{"formula": "the gas-phase dissociation Ta(SiMe3)F4⁺ (rearranged) → Ta(SiMe3)F3⁺ + F", "xc": "ωB97M-V//ωB97X-D3(BJ)", "remark": "not checked against measurements", "dissociation energy at 0 K [eV]": 5.20}
{"formula": "adsorbed CH3CHO on Co/Si-terminated CoSi2(110)", "xc": "rev-vdW-DF2", "remark": "this method missed its lab check on binding energies", "harmonic free energy of adsorption at 10 Pa (200 °C) [eV]": -0.35, "harmonic free energy of adsorption at 10 Pa (300 °C) [eV]": -0.07, "harmonic free energy of adsorption at 10 Pa (400 °C) [eV]": 0.20}
{"formula": "Si(100) (2×1) reconstructed surface with every dimer atom capped by one Cl", "case": "PH3 adsorbed, surface cell area 1.18 nm², p = 10 Pa", "xc": "transition-state theory on HSE06-D3(BJ)//r²SCAN+rVV10", "remark": "not checked against measurements", "log10 of the equilibrium fractional coverage by the intact molecule, ignoring reactions (250 °C)": -8.1}
{"formula": "monoclinic HfO2", "sg": "P21/c", "case": "F on O's site next to a vacancy of O, in the lowest form on its migration path", "xc": "DFT (PBEsol)", "remark": "a rival form or path lies close; not checked against measurements", "lowest principal value of the elastic dipole (positive if it expands the crystal) (charge +1, Fermi level at the valence band top) [eV]": -5.3, "middle principal value of the elastic dipole (positive if it expands the crystal) (charge +1, Fermi level at the valence band top) [eV]": -2.1, "highest principal value of the elastic dipole (positive if it expands the crystal) (charge +1, Fermi level at the valence band top) [eV]": 1.1}
{"formula": "non-crystalline In-Zn oxide of metal composition In:Zn = 2:1", "case": "O atom (bonded to 4 In; 3.28 Å from the defect) at an O vacancy holding one H (charge +1; as H on metal; the missing O was bonded to 2 In and 2 Zn; nearest metals In at 2.1 Å, Zn at 2.2 Å, Zn at 2.6 Å, In at 2.6 Å and Zn at 3.3 Å)", "xc": "DFT (r2SCAN)", "remark": "not checked against measurements; a learned potential made the glass; without the cell's charged background, about 0.2 eV higher per unit of positive charge; with the core hole its sign may differ", "initial-state O 1s binding-energy shift (relative to its element's mean in the defect-free film) [eV]": 0.40, "initial-state O 1s binding-energy shift (relative to the same atom without the defect) [eV]": 0.04}
{"formula": "dissociation of GeClI into GeI and Cl in the gas phase", "xc": "ωB97M-V//ωB97X-D3(BJ)", "remark": "not checked against measurements", "bond dissociation energy at 0 K [eV]": 3.94}
{"formula": "gas-phase reaction ReO3Me + HF → ReO3F + CH4", "xc": "ωB97M-V//PBE0-D3(BJ)", "remark": "not checked against measurements; the barrier from the reactants' complex may be much higher", "activation enthalpy at 298 K (one step, from separated reactants) [kJ/mol]": 139.7, "Gibbs energy of activation at 298 K and 1 bar (one step, from separated reactants) [kJ/mol]": 182, "Gibbs energy of activation at 500 K and 1 bar (one step, from separated reactants) [kJ/mol]": 212, "Gibbs energy of activation at 700 K and 1 bar (one step, from separated reactants) [kJ/mol]": 242}
{"formula": "β-Ga2O3:Br (C2/m) with [Br] = 1.6×10²¹ cm⁻³ (2.78% of the O sites)", "case": "periodic array of neutral dopants, site beside 3 Ga (1 of them tetrahedral), at the undoped r2SCAN lattice, no spin-orbit coupling", "xc": "DFT (r2SCAN)", "remark": "not checked against measurements; forms that distort the whole host were lower", "Fermi level above the conduction band edge (undoped host with as many electrons in jellium) [eV]": 1.364}
{"formula": "Be1 Pd2", "sg": "I4/mmm", "case": "structure optimized with r2SCAN", "xc": "r²SCAN + Boltzmann transport with a constant relaxation time", "remark": "this method missed its lab check on Hall coefficients for a constant mean free path; a component's sign depends on the scattering that is assumed", "ordinary weak-field Hall coefficient at 295 K (negative if electron-like) (field along a) [×10⁻¹⁰ m³/C]": -0.724, "ordinary weak-field Hall coefficient at 295 K (negative if electron-like) (field along c) [×10⁻¹⁰ m³/C]": -0.145, "ordinary weak-field Hall coefficient at 295 K (negative if electron-like) (averaged over directions) [×10⁻¹⁰ m³/C]": -0.531}
{"formula": "MnP-type NiSi(010) / 4 atomic planes of hcp Ti(0001) / bcc W(110) junction", "case": "lowest layer named first, shared in-plane supercell holding 3:12:13 surface cells, peak strain 2.9%, angle between close-packed rows across the lower interface 13°, across the upper 0°", "xc": "r²SCAN + Landauer transport", "remark": "this method missed its lab check on sharp joins of pure metals; an idealized interface", "specific resistance of one spin channel alone (spin up) [fΩ m²]": 9.78, "specific resistance of one spin channel alone (spin down) [fΩ m²]": 9.40}
{"formula": "AlClF2* → AlClF* + F* on Al/Rh-terminated RhAl(110)", "xc": "RPBE//rev-vdW-DF2", "activation barrier from the adsorbed reactant [eV]": 0.50, "energy of the transition state relative to the gas-phase reactant [eV]": -0.69}
{"formula": "reaction AlH3(N(CH3)3)* → AlH2(N(CH3)3)* + H* on Al-terminated θ-CuAl2(001) precovered with 2.2 acac per nm²", "case": "1.83 nm² cell, acac: acetylacetonate", "xc": "rev-vdW-DF2", "remark": "this method missed its lab check on clean surfaces' barriers; the layer has a lower arrangement that the search missed; the barrier may be too high, as the path starts above the reactants' lowest state; the layer rearranges into a higher form than its reference, and a lower one may exist", "energy of the transition state relative to the gas-phase reactant [eV]": -0.11}
{"formula": "F on O's site in amorphous In-Ga-Zn oxide (In:Ga:Zn = 3:1:2)", "case": "at an O site originally bonded to In at 2.10 Å, In at 2.18 Å, In at 2.21 Å, In at 2.27 Å", "xc": "HSE06 (relaxed in HSE06)", "remark": "a learned potential made the glass; not checked against measurements; one site in one model", "reaction energy of filling the O vacancy (negative if favourable) (from ½F2, charge 0 when empty and +1 when filled, Fermi level at the conduction band minimum) [eV]": -4.85, "reaction energy of filling the O vacancy (negative if favourable) (from ½F2, charge +2 when empty and +1 when filled, Fermi level at the conduction band minimum) [eV]": -4.52}
{"formula": "layered hexagonal phase of GaN with a lutetium cation fraction of 8.33%, constrained to stay flat", "case": "on a wurtzite-phase (0001) template at 0% epitaxial strain, single quasirandom Ga44Lu4N48 supercell", "xc": "r²SCAN+rVV10", "remark": "not checked against measurements", "energy relative to the wurtzite film [meV per formula unit]": 514.9}
{"formula": "α-quartz SiO2", "sg": "P3221", "case": "C on Si's site next to interstitial H, charge 0, spin 1/2, about C1 symmetry, nucleus: Si with 4 O at 1.61 to 1.65 Å, 2.66 Å from the atom with the most spin", "xc": "hybrid DFT (HSE06)", "remark": "this charge is never the stable one; the isotropic part lacks core polarization", "principal ²⁹Si hyperfine value (smallest in size) [MHz]": -8.66, "principal ²⁹Si hyperfine value (middle in size) [MHz]": -8.86, "principal ²⁹Si hyperfine value (largest in size) [MHz]": -13.9}
{"formula": "a-InGaZnO4 at a low density of 4.75 g/cm³", "case": "In atom (bonded to 5 O and 1 H; to 5 O without the defect; 2.04 Å from the defect) at an O vacancy holding one H (charge -1; as H on metal; the missing O was bonded to 2 In and 1 Ga; nearest metals Ga at 1.9 Å, In at 2.0 Å, In at 2.2 Å, Zn at 3.3 Å and Zn at 3.4 Å)", "xc": "LAK on r²SCAN geometries", "remark": "such values missed their lab check, which had only other elements; a learned potential made the glass; the structure isn't a minimum in HSE06; metals trap two of the electrons, and in HSE06 such forms are almost never as stable as charge +1; the sign means little, as η is near 1", "quadrupole coupling C_Q of ¹¹⁵In [MHz]": 175}